Calculated properties

1. Re at an Ta site in a-Ta50C25N25, sample mean, one value per site: RPBE on r2SCAN geometries (remark: not checked against measurements; a learned potential made the glass; sites were chosen for an easy hop of the host's atom) binding energy to a neighboring Ta vacancy (positive = attractive) -0.26 eV, E_m into a neighbouring V_Ta 1.36 eV, activation energy of the vacancy hop relative to that of Ta itself (difference in barriers minus vacancy binding) 0.37 eV
2. Zr at an Ta site in a-Ta4N, sample mean, one value per site: PBEsol on r2SCAN geometries (remark: not checked against measurements; a learned potential made the glass; only 2 sites gave a value; sites were chosen for an easy hop of the host's atom) binding energy to a neighboring Ta vacancy (positive = attractive) 0.45 eV